First-principles data

bare monoclinic ZrO2(-111), ligand transfer O* + PCl3 → O-PCl2* + Cl*, which hands Cl to a top Zr atom (originally bonded to 6 O), 1.33 nm² cell
functional: HSE06-D3(BJ)//r²SCAN+rVV10
remark: not checked against measurements; the ligand ends on another atom
lowest reaction energy found among the sites, separated reactants to product: -3.17 eV

Mo3Si (trimolybdenum silicide) (Pm-3n, No. 223), Br diffusing interstitially
functional: r²SCAN
remark: not checked against measurements; the small cell strains the interstitial, raising its energy; the small cell strains the saddle, raising its energy
Em (3D diffusion, without ZPE): 0.14 eV
activation barrier for 3D migration including zero-point vibrational energy: 0.13 eV

the first transition state in the aqueous oxidation of the Si-Si bond of SiH3-SiH3 (a cluster model of silicon) by H2O2 with HCl, 3 further explicit waters, etchant at 1 mol/L, its parts already together, multistep oxidation; at this point: Si-O forms
functional: B3LYP-D4/C-PCM
remark: the vibrations don't confirm a saddle
Si–Si_LG distance (LG: leaving group): 2.345 Å
magnitude of the imaginary frequency ν‡: 27 cm-1
length of the forming Si–O bond: 2.237 Å
angle between the forming bond and the leaving-group bond: 82 °

hydroxylated wurtzite ZnO(0001), with 5.6 bridging OH per nm², reaction OH* + tBuOH → OtBu* + H2O (surface group's replacement), 1.08 nm² cell
functional: rev-vdW-DF2//r²SCAN+rVV10
remark: not checked against measurements; the polar slab has an unscreened field; the product isn't quite the equation's
net reaction energy including product desorption, from separated reactants to separated products: 0.07 eV
reaction energy from separated reactants to adsorbed products, before desorption: -1.15 eV
energy required to desorb the gaseous product: 1.22 eV

single Mo atom adsorbed on the Pt(111) surface at 1/4 ML S coverage
functional: RPBE
remark: not checked against measurements; the adatom is metastable, as it's lower once it enters or rearranges the surface; it has partly or wholly broken a bond of the surface; the added element's arrangement is assumed
lowest-barrier direction's hop activation energy: 0.470 eV

migration of the complex of substitutional Cu and a vacancy on Rh sites along the Σ3 (111) symmetric tilt grain boundary about [1-10] in CsCl-structured RhAl
functional: r²SCAN
remark: not checked against measurements
segregation energy referenced to the identical defect in bulk RhAl (negative values favor segregation): -0.99 eV

sixfold-coordinated site on GaF3(01-12), reaction GaBr3* → Ga vacancy + GaBr3(g) at a top Ga atom (originally bonded to 6 F), in-plane supercell area: 2.01 nm2
functional: HSE06-D3(BJ)//r²SCAN+rVV10
remark: not checked against measurements; a state may be metastable
desorption energy (E_des) of the etch product: 2.26 eV

the reaction Al(C2H5)(Cp)* → Al(Cp)* + C2H5* on Al/Cu-terminated θ-CuAl2(101)
functional: harmonic transition-state theory on rev-vdW-DF2
remark: this method missed its lab check on barriers
log10(kf/s⁻¹) at 200 °C: 6.4
log10(kf/s⁻¹) at 300 °C: 7.5
log10(kf/s⁻¹) at 400 °C: 8.2
log10 kb (s⁻¹ per site, unit coverages) at 300 °C: 5.8

Ru54Al36C10 with an amorphous structure, liquid-quenched
functional: GGA-PBEsol
remark: a learned potential made the glass
characteristic distance from C to its nearest C neighbour: 3.24 Å
typical distance from C to its nearest Al neighbor: 2.28 Å
typical distance from C to its nearest Ru neighbor: 1.97 Å
characteristic distance from Al to its nearest Al neighbour: 2.69 Å
typical distance from Al to its nearest Ru neighbor: 2.49 Å
characteristic distance from Ru to its nearest Ru neighbour: 2.59 Å

α-alumina (R-3c, No. 167), point defect Hg(Al), charge +1, spin 1, about C3 symmetry, nucleus: O with 4 Al at 1.86 to 1.98 Å, 4.74 Å from the atom with the most spin, mean of 3 alike
functional: r²SCAN on HSE06 geometries
eQV_zz/h at the ¹⁷O nucleus: 2.03 MHz
atomic spin population (Voronoi partitioning): 0.029 electrons

non-crystalline In-Zn oxide of metal composition In:Zn = 2:1, In atom (bonded to 5 O at 2.07 to 2.23 Å) (the lower in coupling of 2 such), quenched sample no. 5, free of defects
functional: HSE06 on r²SCAN geometries
remark: such values missed their lab check, which had only other elements; a learned potential made the glass
nuclear quadrupole interaction constant C_Q(¹¹⁵In): -264 MHz

HfO2 on InGa3Zn2O8 (both amorphous), O atom (bonded to 1 H at 0.97 Å and 2 Ga at 1.91 to 1.98 Å; bonded to the added H; 3.5 Å into the amorphous InGa3Zn2O8 from the interface) at an O vacancy with added 2 H (charge +2; 5.9 Å into the amorphous InGa3Zn2O8 from the interface) in a stack
functional: HSE06 ΔSCF
remark: atoms' shifts narrowly missed their lab check; one small model of the interface; includes a wider rearrangement of the stack; atoms move off their sites; the passivant doesn't stay bonded at the defect
change in the same atom's O 1s binding energy on introducing the defect: 2.26 eV